Task: estimate the PET-OMAD-S (machine-learned potential) result for Si3Ge3N8 (space group #6).
Answer: formation energy -0.71 eV per atom

Q: What does DFT (r2SCAN) give for InAlO3 (space group R3c) (remark: doubtful: it includes the strain energy of another functional's geometry)?
A: The formation energy is -2.50 eV per atom.

Task: estimate the PET-OMat-S (machine-learned potential) result for a sheet of ZrTiS2Se2 (space group Pm) (1 layer) (remark: doubtful: it includes the strain energy of another functional's geometry).
Answer: formation energy -1.31 eV per atom

Q: What does r2SCAN+D3(BJ) give for HfSSe (space group #8)?
A: The formation energy is -1.73 eV per atom.